Calculated properties

Compound, Space group, Method, E_coh [eV per atom], lab value
wurtzite cadmium selenide, P63mc, AFQMC, 2.611, cohesive energy 2.51 eV per atom (heats of formation)
BaSr2As2, P-3m1, AFQMC, 3.468, -
InNaSiO4, I-4, AFQMC, 5.089, -
Li4SO3H4, Pm, AFQMC, 3.724, -
silicon diselenide (SiSe2), Ibam, AFQMC, 3.832, SiSe2 (phase not stated): cohesive energy 3.61 eV per atom (heats of formation)
BaCaS2, R-3m, AFQMC, 4.846, -
calcium silicon nitride (CaSiN2), I-42d, AFQMC, 5.471, -
AgInS2, P-4m2, AFQMC, 3.431, -
zinc metasilicate (ZnSiO3), Amm2, AFQMC, 5.307, -
Sr2SiGeN4, I-4, AFQMC, 4.949, -
TlCsI2, R3m, AFQMC, 2.706, -
LiHF, C2/m, AFQMC, 3.712, -